Relaxed structures from a DFT study of B at the coincidence interface of Ir(111) with N-terminated wurtzite AlN(000-1)

They can include metastable forms and reference structures, such as a clean host or a free molecule. Learned potentials proposed many of the starting structures, and made any amorphous part.

A slab (Al36BIr69N36, net moment 2.8 μB), relaxed in r2SCAN with the first 30 atoms held:
142
Lattice="8.1561 4.7089 0 -8.1561 4.7089 0 0 0 34.36" pbc="T T F"
N -0.908 1.564 13.789
N -3.626 3.134 13.798
N 1.811 3.134 13.798
N -3.626 6.273 13.789
N 1.811 6.273 13.789
N -0.908 7.843 13.798
N -6.345 4.703 13.885
N -0.908 4.703 13.885
N 4.53 4.703 13.885
Al -2.703 1.592 14.441
Al 2.735 1.592 14.441
Al 0.014 3.104 14.441
Al -2.753 4.704 14.441
Al 2.684 4.704 14.441
Al 8.121 4.704 14.441
Al 0.016 6.301 14.441
Al -2.704 7.813 14.441
Al 2.733 7.813 14.441
Ir -2.273 2.333 16.893
Ir 3.165 2.333 16.893
Ir 0.44 2.362 16.893
Ir -6.345 4.703 16.882
Ir -3.609 4.707 16.893
Ir -0.908 4.703 16.882
Ir 1.828 4.707 16.893
Ir 4.53 4.703 16.882
Ir 7.265 4.707 16.893
Ir 0.446 7.042 16.893
Ir -2.278 7.071 16.893
Ir 3.159 7.071 16.893
B 0.916 1.583 6.157
N 0.176 0.302 6.416
N 2.433 1.597 6.44
N 0.171 2.902 6.444
N 5.428 3.142 6.512
N 0.015 6.269 6.515
N -2.731 1.579 6.576
N -2.72 4.7 6.575
N 2.739 7.835 6.573
N 2.751 4.759 6.674
Al -0.91 7.838 6.844
Al -0.821 4.669 6.859
Al 4.604 4.721 6.94
Al -3.695 6.33 6.863
Al 1.795 6.344 6.95
Al -3.656 3.079 6.968
Al -1.036 1.577 7.088
Al 1.874 3.239 7.147
Al -6.266 4.594 7.078
N -0.903 4.663 8.813
N -3.662 6.256 8.823
N -0.884 7.88 8.821
N -3.619 3.145 8.93
N 4.514 4.704 8.909
N 1.821 6.259 8.923
N -0.909 1.565 8.971
N 1.822 3.15 8.998
N -6.342 4.701 8.957
Al -2.714 4.704 9.406
Al -0.01 6.271 9.354
Al 5.419 6.272 9.443
Al -2.715 7.84 9.351
Al 2.727 7.835 9.444
Al -0.012 3.137 9.48
Al 2.736 4.726 9.496
Al -5.437 6.26 9.479
Al 0.004 9.409 9.466
N -2.706 4.712 11.335
N -0.015 6.265 11.313
N -2.719 7.841 11.312
N -0.009 3.148 11.378
N 2.73 4.708 11.392
N -5.436 6.265 11.378
N 5.427 6.264 11.366
N 2.716 7.846 11.367
N 0.005 9.406 11.374
Al -0.914 1.562 11.894
Al -3.624 3.137 11.89
Al 1.813 3.137 11.905
Al -6.343 4.696 11.928
Al -0.909 4.715 11.923
Al 4.54 4.695 11.919
Al -3.615 6.277 11.891
Al 1.801 6.277 11.887
Al -0.912 7.834 11.886
Ir -0.91 1.563 19.11
Ir 1.82 1.558 19.092
Ir -4.997 3.912 19.091
Ir -2.269 3.93 19.093
Ir 0.44 3.912 19.091
Ir 3.168 3.93 19.093
Ir 5.877 3.912 19.091
Ir -3.628 6.272 19.11
Ir -0.898 6.267 19.093
Ir 1.809 6.272 19.11
Ir 4.539 6.267 19.093
Ir 0.45 8.639 19.093
Ir 0.455 0.785 21.32
Ir -3.627 3.134 21.294
Ir -0.915 3.139 21.311
Ir 1.81 3.134 21.294
Ir 4.522 3.139 21.311
Ir -4.988 5.48 21.31
Ir -2.264 5.494 21.32
Ir 0.45 5.479 21.31
Ir 3.174 5.494 21.32
Ir 5.887 5.479 21.31
Ir -0.909 7.843 21.294
Ir 1.803 7.848 21.311
Ir -2.268 2.353 23.531
Ir 0.455 2.353 23.541
Ir 3.169 2.353 23.531
Ir -6.343 4.703 23.516
Ir -3.63 4.701 23.541
Ir -0.906 4.703 23.516
Ir 1.808 4.702 23.541
Ir 4.532 4.703 23.516
Ir 7.245 4.701 23.541
Ir -2.264 7.062 23.541
Ir 0.451 7.062 23.531
Ir 3.174 7.062 23.541
Ir -0.896 1.562 25.747
Ir -2.29 3.899 25.748
Ir 3.147 3.9 25.748
Ir -3.615 6.271 25.747
Ir 1.823 6.271 25.747
Ir 0.429 8.608 25.748
Ir 1.819 1.592 25.752
Ir -4.964 3.908 25.774
Ir 0.473 3.908 25.774
Ir 5.911 3.908 25.774
Ir -0.9 6.301 25.752
Ir 4.538 6.301 25.752
Ir 0.526 0.725 27.828
Ir -2.194 5.434 27.828
Ir 3.244 5.435 27.828
Ir -1 3.127 27.857
Ir 4.437 3.128 27.857
Ir -5.005 5.584 27.863
Ir 0.431 5.584 27.863
Ir 5.869 5.584 27.863
Ir 1.718 7.836 27.857

A slab (Al36BIr69N36, net moment 5.9 μB), relaxed in r2SCAN with the first 30 atoms held:
142
Lattice="8.1561 4.7089 0 -8.1561 4.7089 0 0 0 34.36" pbc="T T F"
N -0.908 1.564 13.789
N -3.626 3.134 13.798
N 1.811 3.134 13.798
N -3.626 6.273 13.789
N 1.811 6.273 13.789
N -0.908 7.843 13.798
N -6.345 4.703 13.885
N -0.908 4.703 13.885
N 4.53 4.703 13.885
Al -2.703 1.592 14.441
Al 2.735 1.592 14.441
Al 0.014 3.104 14.441
Al -2.753 4.704 14.441
Al 2.684 4.704 14.441
Al 8.121 4.704 14.441
Al 0.016 6.301 14.441
Al -2.704 7.813 14.441
Al 2.733 7.813 14.441
Ir -2.273 2.333 16.893
Ir 3.165 2.333 16.893
Ir 0.44 2.362 16.893
Ir -6.345 4.703 16.882
Ir -3.609 4.707 16.893
Ir -0.908 4.703 16.882
Ir 1.828 4.707 16.893
Ir 4.53 4.703 16.882
Ir 7.265 4.707 16.893
Ir 0.446 7.042 16.893
Ir -2.278 7.071 16.893
Ir 3.159 7.071 16.893
N -2.717 1.568 6.5
N -5.436 6.277 6.5
N 0.001 6.277 6.5
N 0.001 3.136 6.635
N -2.719 4.707 6.635
N 2.718 4.707 6.635
N -2.718 7.845 6.635
N 2.72 7.845 6.635
N 0 9.415 6.635
Al -0.979 1.567 6.965
Al -3.588 3.074 6.965
Al 1.849 3.074 6.965
Al -6.307 4.769 6.957
Al -0.869 4.769 6.957
Al 4.568 4.769 6.957
Al -3.697 6.276 6.966
Al 1.74 6.276 6.966
Al -0.869 7.783 6.965
N -0.892 1.565 8.91
N -3.634 3.148 8.908
N 1.804 3.148 8.908
N -6.352 4.691 8.896
N -0.915 4.691 8.896
N 4.522 4.691 8.896
N -3.61 6.274 8.91
N 1.827 6.274 8.91
N -0.915 7.857 8.908
Al -5.441 6.271 9.41
Al -0.004 6.271 9.41
Al 5.434 6.271 9.41
Al -0.003 3.139 9.451
Al 5.435 3.139 9.451
Al -2.715 4.704 9.451
Al 2.722 4.704 9.451
Al 2.716 7.848 9.451
Al 0.004 9.413 9.451
N -5.443 6.267 11.341
N -0.006 6.267 11.341
N 5.431 6.267 11.34
N -5.442 3.142 11.362
N -0.005 3.143 11.362
N 5.432 3.142 11.362
N -2.711 4.703 11.362
N 2.726 4.703 11.362
N 0.008 9.412 11.362
Al -0.91 1.565 11.893
Al -3.625 3.132 11.898
Al 1.812 3.132 11.898
Al -6.344 4.706 11.927
Al -0.906 4.706 11.927
Al 4.531 4.706 11.927
Al -3.628 6.274 11.893
Al 1.809 6.274 11.893
Al -0.906 7.841 11.898
Ir -0.909 1.563 19.108
Ir 1.821 1.557 19.093
Ir -4.997 3.911 19.089
Ir -2.27 3.93 19.094
Ir 0.44 3.912 19.092
Ir 3.168 3.931 19.091
Ir 5.877 3.912 19.092
Ir -3.628 6.272 19.109
Ir -0.899 6.266 19.09
Ir 1.809 6.272 19.109
Ir 4.539 6.266 19.093
Ir 0.45 8.639 19.094
Ir 0.454 0.785 21.319
Ir -3.623 3.131 21.296
Ir -0.914 3.135 21.314
Ir 1.808 3.132 21.291
Ir 4.522 3.139 21.313
Ir -4.986 5.477 21.31
Ir -2.262 5.49 21.316
Ir 0.449 5.48 21.311
Ir 3.178 5.495 21.316
Ir 5.891 5.48 21.312
Ir -0.908 7.846 21.292
Ir 1.805 7.848 21.311
Ir -2.27 2.352 23.547
Ir 0.459 2.353 23.546
Ir 3.173 2.352 23.524
Ir -6.344 4.703 23.517
Ir -3.63 4.704 23.537
Ir -0.907 4.701 23.518
Ir 1.811 4.706 23.529
Ir 4.532 4.703 23.517
Ir 7.246 4.697 23.547
Ir -2.267 7.055 23.531
Ir 0.452 7.057 23.526
Ir 3.171 7.06 23.536
Ir 1.813 1.586 25.749
Ir 3.144 3.907 25.734
Ir -3.619 6.268 25.742
Ir -0.91 6.299 25.739
Ir 1.818 6.275 25.743
Ir 0.432 8.616 25.75
Ir -0.904 1.563 25.773
Ir -4.972 3.911 25.77
Ir -2.289 3.892 25.764
Ir 0.473 3.897 25.758
Ir 5.919 3.913 25.761
Ir 4.543 6.305 25.768
Ir 4.44 3.133 27.842
Ir 3.188 5.45 27.826
Ir -2.24 5.463 27.829
Ir 0.432 5.567 27.848
Ir 0.607 0.694 27.889
Ir -0.891 3.254 27.891
Ir 5.801 5.423 27.895
Ir -4.966 5.6 27.872
Ir 1.723 7.791 27.867
B -0.872 1.552 28.953

A slab (Al36BIr69N36, net moment 5.9 μB), relaxed in r2SCAN with the first 30 atoms held:
142
Lattice="8.1561 4.7089 0 -8.1561 4.7089 0 0 0 34.36" pbc="T T F"
N -0.908 1.564 13.789
N -3.626 3.134 13.798
N 1.811 3.134 13.798
N -3.626 6.273 13.789
N 1.811 6.273 13.789
N -0.908 7.843 13.798
N -6.345 4.703 13.885
N -0.908 4.703 13.885
N 4.53 4.703 13.885
Al -2.703 1.592 14.441
Al 2.735 1.592 14.441
Al 0.014 3.104 14.441
Al -2.753 4.704 14.441
Al 2.684 4.704 14.441
Al 8.121 4.704 14.441
Al 0.016 6.301 14.441
Al -2.704 7.813 14.441
Al 2.733 7.813 14.441
Ir -2.273 2.333 16.893
Ir 3.165 2.333 16.893
Ir 0.44 2.362 16.893
Ir -6.345 4.703 16.882
Ir -3.609 4.707 16.893
Ir -0.908 4.703 16.882
Ir 1.828 4.707 16.893
Ir 4.53 4.703 16.882
Ir 7.265 4.707 16.893
Ir 0.446 7.042 16.893
Ir -2.278 7.071 16.893
Ir 3.159 7.071 16.893
N -2.717 1.568 6.5
N -5.436 6.277 6.5
N 0.002 6.277 6.5
N 0.001 3.136 6.635
N -2.719 4.706 6.635
N 2.718 4.706 6.635
N -2.718 7.845 6.635
N 2.72 7.845 6.635
N 0 9.415 6.635
Al -0.978 1.567 6.966
Al -3.588 3.073 6.965
Al 1.849 3.074 6.965
Al -6.307 4.769 6.957
Al -0.869 4.769 6.957
Al 4.568 4.769 6.957
Al -3.697 6.276 6.966
Al 1.74 6.276 6.966
Al -0.869 7.782 6.965
N -0.892 1.565 8.91
N -3.633 3.148 8.908
N 1.804 3.148 8.908
N -6.352 4.691 8.896
N -0.915 4.691 8.896
N 4.522 4.691 8.896
N -3.61 6.274 8.91
N 1.827 6.274 8.91
N -0.915 7.857 8.908
Al -5.441 6.271 9.41
Al -0.003 6.271 9.41
Al 5.434 6.271 9.41
Al -0.003 3.139 9.451
Al 5.435 3.139 9.451
Al -2.715 4.704 9.451
Al 2.723 4.704 9.451
Al 2.716 7.848 9.451
Al 0.004 9.413 9.451
N -5.443 6.267 11.341
N -0.006 6.267 11.341
N 5.431 6.266 11.341
N -5.442 3.142 11.362
N -0.005 3.142 11.362
N 5.432 3.142 11.362
N -2.711 4.703 11.362
N 2.727 4.703 11.362
N 0.008 9.412 11.362
Al -0.91 1.565 11.893
Al -3.625 3.132 11.898
Al 1.813 3.132 11.898
Al -6.344 4.706 11.927
Al -0.906 4.706 11.927
Al 4.531 4.706 11.927
Al -3.628 6.274 11.893
Al 1.809 6.274 11.893
Al -0.906 7.841 11.898
Ir -0.91 1.562 19.11
Ir 1.821 1.558 19.088
Ir -4.994 3.912 19.093
Ir -2.265 3.929 19.092
Ir 0.442 3.911 19.088
Ir 3.168 3.93 19.093
Ir 5.877 3.912 19.093
Ir -3.626 6.272 19.108
Ir -0.895 6.267 19.093
Ir 1.811 6.274 19.11
Ir 4.538 6.265 19.095
Ir 0.452 8.64 19.094
Ir 0.462 0.794 21.32
Ir -3.621 3.133 21.29
Ir -0.909 3.138 21.316
Ir 1.814 3.137 21.299
Ir 4.518 3.137 21.316
Ir -4.982 5.483 21.3
Ir -2.254 5.497 21.313
Ir 0.454 5.477 21.309
Ir 3.178 5.492 21.318
Ir 5.898 5.475 21.32
Ir -0.904 7.844 21.29
Ir 1.804 7.845 21.315
Ir -2.263 2.346 23.537
Ir 3.165 2.348 23.529
Ir -6.331 4.7 23.508
Ir -3.621 4.701 23.522
Ir -0.903 4.705 23.518
Ir 4.528 4.702 23.518
Ir 7.245 4.702 23.534
Ir -2.264 7.059 23.536
Ir 0.459 7.054 23.534
Ir 3.174 7.059 23.539
Ir 0.46 2.345 23.552
Ir 1.812 4.698 23.558
Ir -4.942 3.923 25.729
Ir -2.281 3.897 25.716
Ir 5.892 3.911 25.748
Ir -3.628 6.3 25.74
Ir -0.899 6.28 25.73
Ir 1.82 6.261 25.747
Ir 4.532 6.289 25.741
Ir 0.416 8.611 25.705
Ir -0.873 1.563 25.785
Ir 1.814 1.564 25.784
Ir 0.464 3.913 25.793
Ir 3.13 3.887 25.788
Ir 4.526 3.196 27.845
Ir -2.288 5.371 27.835
Ir 0.388 0.547 27.9
Ir -1.054 3.175 27.862
Ir -4.891 5.475 27.866
Ir 3.22 5.453 27.861
Ir 5.875 5.563 27.87
Ir 0.384 5.804 27.941
B 0.247 7.882 27.879
Ir 2.244 7.827 27.961

A slab (Al36Ir69N36, net moment 5.9 μB), relaxed in r2SCAN with the first 30 atoms held:
141
Lattice="8.1561 4.7089 0 -8.1561 4.7089 0 0 0 34.36" pbc="T T F"
N -0.908 1.564 13.789
N -3.626 3.134 13.798
N 1.811 3.134 13.798
N -3.626 6.273 13.789
N 1.811 6.273 13.789
N -0.908 7.843 13.798
N -6.345 4.703 13.885
N -0.908 4.703 13.885
N 4.53 4.703 13.885
Al -2.703 1.592 14.441
Al 2.735 1.592 14.441
Al 0.014 3.104 14.441
Al -2.753 4.704 14.441
Al 2.684 4.704 14.441
Al 8.121 4.704 14.441
Al 0.016 6.301 14.441
Al -2.704 7.813 14.441
Al 2.733 7.813 14.441
Ir -2.273 2.333 16.893
Ir 3.165 2.333 16.893
Ir 0.44 2.362 16.893
Ir -6.345 4.703 16.882
Ir -3.609 4.707 16.893
Ir -0.908 4.703 16.882
Ir 1.828 4.707 16.893
Ir 4.53 4.703 16.882
Ir 7.265 4.707 16.893
Ir 0.446 7.042 16.893
Ir -2.278 7.071 16.893
Ir 3.159 7.071 16.893
N -2.717 1.568 6.5
N -5.436 6.277 6.5
N 0.002 6.277 6.5
N 0.001 3.136 6.635
N -2.719 4.707 6.635
N 2.719 4.707 6.635
N -2.718 7.845 6.635
N 2.72 7.845 6.635
N 0 9.415 6.635
Al -0.978 1.567 6.965
Al -3.588 3.074 6.965
Al 1.85 3.074 6.965
Al -6.307 4.769 6.956
Al -0.869 4.769 6.956
Al 4.568 4.769 6.956
Al -3.697 6.276 6.966
Al 1.74 6.276 6.966
Al -0.869 7.783 6.965
N -0.891 1.565 8.91
N -3.633 3.148 8.908
N 1.804 3.148 8.908
N -6.352 4.691 8.896
N -0.915 4.691 8.896
N 4.522 4.691 8.896
N -3.61 6.274 8.91
N 1.827 6.274 8.91
N -0.915 7.857 8.908
Al -5.441 6.271 9.41
Al -0.003 6.271 9.41
Al 5.434 6.271 9.41
Al -0.003 3.139 9.451
Al 5.435 3.139 9.451
Al -2.715 4.704 9.451
Al 2.722 4.704 9.451
Al 2.716 7.848 9.451
Al 0.004 9.413 9.451
N -5.443 6.266 11.341
N -0.006 6.266 11.341
N 5.431 6.266 11.34
N -5.442 3.142 11.362
N -0.005 3.143 11.362
N 5.433 3.143 11.362
N -2.711 4.703 11.362
N 2.727 4.703 11.362
N 0.008 9.412 11.362
Al -0.91 1.565 11.893
Al -3.625 3.132 11.898
Al 1.813 3.132 11.898
Al -6.343 4.706 11.927
Al -0.906 4.706 11.927
Al 4.531 4.706 11.927
Al -3.628 6.274 11.893
Al 1.809 6.274 11.893
Al -0.906 7.841 11.898
Ir -0.91 1.563 19.11
Ir 1.82 1.557 19.092
Ir -4.998 3.912 19.092
Ir -2.27 3.93 19.093
Ir 0.44 3.912 19.092
Ir 3.168 3.93 19.093
Ir 5.877 3.912 19.092
Ir -3.629 6.272 19.11
Ir -0.899 6.266 19.092
Ir 1.809 6.272 19.11
Ir 4.538 6.266 19.092
Ir 0.449 8.639 19.093
Ir 0.458 0.783 21.311
Ir -3.627 3.133 21.294
Ir -0.916 3.135 21.321
Ir 1.81 3.133 21.294
Ir 4.522 3.135 21.321
Ir -4.988 5.479 21.31
Ir -2.261 5.492 21.311
Ir 0.45 5.479 21.31
Ir 3.177 5.492 21.311
Ir 5.887 5.479 21.31
Ir -0.908 7.842 21.294
Ir 1.803 7.844 21.321
Ir -2.271 2.349 23.541
Ir 0.456 2.348 23.541
Ir 3.166 2.349 23.542
Ir -6.346 4.706 23.516
Ir -3.628 4.701 23.531
Ir -0.909 4.706 23.516
Ir 1.809 4.701 23.531
Ir 4.529 4.706 23.516
Ir 7.247 4.701 23.531
Ir -2.262 7.057 23.541
Ir 0.448 7.058 23.542
Ir 3.175 7.057 23.541
Ir -0.905 1.575 25.747
Ir -2.296 3.909 25.748
Ir 3.141 3.909 25.748
Ir -3.623 6.285 25.747
Ir 1.814 6.284 25.747
Ir 0.423 8.617 25.748
Ir 1.812 1.589 25.774
Ir -4.958 3.912 25.752
Ir 0.479 3.912 25.752
Ir 5.916 3.912 25.752
Ir -0.907 6.297 25.775
Ir 4.531 6.297 25.774
Ir -0.919 3.224 27.827
Ir 4.519 3.227 27.828
Ir 1.802 7.934 27.828
Ir 0.397 0.7 27.858
Ir -4.914 5.425 27.863
Ir -2.322 5.41 27.858
Ir 0.523 5.421 27.863
Ir 3.115 5.412 27.858
Ir 5.961 5.425 27.863

A slab (Al36BIr68N36, net moment 5.9 μB), relaxed in r2SCAN with the first 30 atoms held:
141
Lattice="8.1561 4.7089 0 -8.1561 4.7089 0 0 0 34.36" pbc="T T F"
N -0.908 1.564 13.789
N -3.626 3.134 13.798
N 1.811 3.134 13.798
N -3.626 6.273 13.789
N 1.811 6.273 13.789
N -0.908 7.843 13.798
N -6.345 4.703 13.885
N -0.908 4.703 13.885
N 4.53 4.703 13.885
Al -2.703 1.592 14.441
Al 2.735 1.592 14.441
Al 0.014 3.104 14.441
Al -2.753 4.704 14.441
Al 2.684 4.704 14.441
Al 8.121 4.704 14.441
Al 0.016 6.301 14.441
Al -2.704 7.813 14.441
Al 2.733 7.813 14.441
Ir -2.273 2.333 16.893
Ir 3.165 2.333 16.893
Ir 0.44 2.362 16.893
Ir -6.345 4.703 16.882
Ir -3.609 4.707 16.893
Ir -0.908 4.703 16.882
Ir 1.828 4.707 16.893
Ir 4.53 4.703 16.882
Ir 7.265 4.707 16.893
Ir 0.446 7.042 16.893
Ir -2.278 7.071 16.893
Ir 3.159 7.071 16.893
N -2.717 1.568 6.5
N -5.436 6.277 6.5
N 0.002 6.277 6.5
N 0.001 3.136 6.635
N -2.719 4.706 6.635
N 2.719 4.707 6.635
N -2.718 7.845 6.635
N 2.72 7.845 6.635
N 0 9.415 6.635
Al -0.978 1.567 6.965
Al -3.588 3.073 6.965
Al 1.849 3.074 6.965
Al -6.306 4.769 6.956
Al -0.869 4.769 6.957
Al 4.568 4.769 6.956
Al -3.697 6.276 6.965
Al 1.74 6.276 6.965
Al -0.869 7.782 6.965
N -0.891 1.565 8.91
N -3.633 3.148 8.908
N 1.804 3.148 8.908
N -6.352 4.691 8.896
N -0.915 4.691 8.896
N 4.523 4.691 8.896
N -3.61 6.274 8.91
N 1.827 6.274 8.91
N -0.915 7.857 8.908
Al -5.441 6.27 9.41
Al -0.003 6.271 9.41
Al 5.434 6.271 9.41
Al -0.002 3.139 9.451
Al 5.435 3.139 9.451
Al -2.715 4.704 9.451
Al 2.723 4.704 9.451
Al 2.716 7.848 9.451
Al 0.004 9.413 9.451
N -5.443 6.266 11.341
N -0.006 6.266 11.341
N 5.431 6.266 11.341
N -5.442 3.142 11.362
N -0.005 3.143 11.362
N 5.433 3.142 11.362
N -2.711 4.703 11.362
N 2.727 4.703 11.362
N 0.008 9.412 11.362
Al -0.91 1.565 11.893
Al -3.625 3.132 11.898
Al 1.813 3.132 11.898
Al -6.343 4.706 11.927
Al -0.906 4.706 11.926
Al 4.531 4.706 11.926
Al -3.628 6.274 11.893
Al 1.809 6.274 11.893
Al -0.906 7.841 11.898
Ir -0.911 1.565 19.107
Ir 1.82 1.556 19.097
Ir -4.998 3.913 19.091
Ir -2.269 3.932 19.094
Ir 0.442 3.912 19.087
Ir 3.171 3.931 19.091
Ir 5.877 3.912 19.09
Ir -3.629 6.273 19.108
Ir -0.899 6.269 19.09
Ir 1.81 6.273 19.11
Ir 4.539 6.268 19.095
Ir 0.448 8.639 19.096
Ir 0.456 0.789 21.318
Ir -3.628 3.136 21.291
Ir -0.915 3.139 21.308
Ir 1.815 3.136 21.29
Ir 4.522 3.141 21.312
Ir -4.984 5.479 21.317
Ir -2.261 5.503 21.324
Ir 0.452 5.483 21.294
Ir 3.168 5.49 21.328
Ir 5.884 5.481 21.307
Ir 1.801 7.847 21.317
Ir -0.909 7.852 21.303
Ir -2.264 2.356 23.525
Ir 0.454 2.355 23.541
Ir 3.173 2.353 23.543
Ir -6.35 4.705 23.518
Ir -3.64 4.708 23.525
Ir -0.896 4.703 23.501
Ir 1.816 4.705 23.529
Ir 4.537 4.704 23.526
Ir 7.245 4.704 23.549
Ir -2.268 7.055 23.548
Ir 0.449 7.061 23.534
Ir 3.18 7.066 23.543
Ir -0.9 1.579 25.721
Ir -4.973 3.92 25.745
Ir -2.251 3.892 25.734
Ir 0.47 3.925 25.726
Ir 3.148 3.908 25.748
Ir -0.902 6.267 25.743
Ir 1.831 6.275 25.737
Ir 4.557 6.282 25.742
Ir 1.802 1.609 25.768
Ir 5.897 3.907 25.78
Ir -3.618 6.252 25.781
Ir 0.412 8.597 25.75
Ir 0.461 0.673 27.814
B -2.125 3.274 27.82
Ir 3.239 5.424 27.834
Ir 1.717 7.856 27.84
Ir -2.198 1.287 27.935
Ir 4.361 3.135 27.877
Ir -2.167 5.321 27.871
Ir -5.033 5.543 27.862
Ir 0.432 5.647 27.872

A slab (Al36BIr68N36, net moment 5.9 μB), relaxed in r2SCAN with the first 30 atoms held:
141
Lattice="8.1561 4.7089 0 -8.1561 4.7089 0 0 0 34.36" pbc="T T F"
N -0.908 1.564 13.789
N -3.626 3.134 13.798
N 1.811 3.134 13.798
N -3.626 6.273 13.789
N 1.811 6.273 13.789
N -0.908 7.843 13.798
N -6.345 4.703 13.885
N -0.908 4.703 13.885
N 4.53 4.703 13.885
Al -2.703 1.592 14.441
Al 2.735 1.592 14.441
Al 0.014 3.104 14.441
Al -2.753 4.704 14.441
Al 2.684 4.704 14.441
Al 8.121 4.704 14.441
Al 0.016 6.301 14.441
Al -2.704 7.813 14.441
Al 2.733 7.813 14.441
Ir -2.273 2.333 16.893
Ir 3.165 2.333 16.893
Ir 0.44 2.362 16.893
Ir -6.345 4.703 16.882
Ir -3.609 4.707 16.893
Ir -0.908 4.703 16.882
Ir 1.828 4.707 16.893
Ir 4.53 4.703 16.882
Ir 7.265 4.707 16.893
Ir 0.446 7.042 16.893
Ir -2.278 7.071 16.893
Ir 3.159 7.071 16.893
N -2.717 1.568 6.499
N -5.436 6.277 6.5
N 0.002 6.277 6.499
N 0.001 3.136 6.635
N -2.719 4.706 6.635
N 2.719 4.706 6.635
N -2.718 7.845 6.635
N 2.72 7.845 6.635
N 0 9.415 6.635
Al -0.978 1.567 6.965
Al -3.588 3.073 6.964
Al 1.85 3.074 6.965
Al -6.306 4.769 6.957
Al -0.869 4.769 6.957
Al 4.568 4.769 6.956
Al -3.697 6.276 6.965
Al 1.74 6.276 6.965
Al -0.869 7.782 6.965
N -0.891 1.565 8.91
N -3.633 3.148 8.908
N 1.804 3.148 8.908
N -6.352 4.691 8.896
N -0.915 4.691 8.896
N 4.523 4.691 8.896
N -3.61 6.274 8.91
N 1.827 6.274 8.91
N -0.914 7.857 8.908
Al -5.441 6.271 9.41
Al -0.003 6.271 9.41
Al 5.434 6.271 9.41
Al -0.002 3.139 9.451
Al 5.435 3.139 9.451
Al -2.715 4.704 9.451
Al 2.723 4.704 9.451
Al 2.716 7.848 9.451
Al 0.004 9.413 9.451
N -5.443 6.266 11.341
N -0.006 6.266 11.341
N 5.432 6.266 11.34
N -5.442 3.142 11.362
N -0.005 3.142 11.362
N 5.433 3.142 11.362
N -2.711 4.703 11.362
N 2.727 4.703 11.362
N 0.008 9.412 11.362
Al -0.91 1.565 11.893
Al -3.625 3.132 11.898
Al 1.813 3.132 11.898
Al -6.343 4.706 11.926
Al -0.906 4.706 11.927
Al 4.531 4.706 11.927
Al -3.628 6.274 11.893
Al 1.809 6.274 11.893
Al -0.906 7.841 11.898
Ir -0.91 1.565 19.106
Ir 1.82 1.558 19.086
Ir -4.995 3.912 19.092
Ir -2.269 3.931 19.096
Ir 0.44 3.916 19.096
Ir 3.168 3.931 19.092
Ir 5.874 3.911 19.096
Ir -3.628 6.272 19.108
Ir -0.9 6.266 19.092
Ir 1.81 6.273 19.109
Ir 4.538 6.268 19.096
Ir 0.45 8.639 19.086
Ir 0.453 0.787 21.313
Ir -3.621 3.131 21.299
Ir -0.909 3.141 21.312
Ir 1.808 3.134 21.289
Ir 4.516 3.14 21.317
Ir -4.99 5.485 21.303
Ir -2.265 5.495 21.324
Ir 0.448 5.488 21.317
Ir 3.173 5.497 21.324
Ir 5.892 5.476 21.312
Ir -0.908 7.846 21.289
Ir 1.798 7.852 21.303
Ir 0.46 2.344 23.546
Ir 3.177 2.348 23.515
Ir -2.27 2.355 23.515
Ir -6.344 4.705 23.502
Ir -3.634 4.713 23.544
Ir -0.908 4.701 23.515
Ir 1.806 4.702 23.549
Ir 4.533 4.708 23.515
Ir 7.257 4.703 23.547
Ir -2.264 7.066 23.549
Ir 0.457 7.057 23.514
Ir 3.163 7.062 23.544
Ir -2.289 3.904 25.715
Ir 3.152 3.883 25.741
Ir -3.616 6.31 25.747
Ir -0.882 6.311 25.741
Ir 1.789 6.252 25.747
Ir 4.533 6.303 25.715
Ir -0.893 1.561 25.754
Ir 1.798 1.596 25.779
Ir -4.955 3.905 25.757
Ir 0.473 3.876 25.787
Ir 5.94 3.927 25.787
Ir 0.421 8.627 25.778
B -6.44 4.76 27.213
Ir -1.058 3.159 27.824
Ir 4.456 3.208 27.847
Ir -2.244 5.375 27.815
Ir 0.352 5.522 27.848
Ir 3.28 5.527 27.815
Ir 5.795 5.613 27.824
Ir -4.742 5.619 27.999
Ir 1.825 7.57 27.999
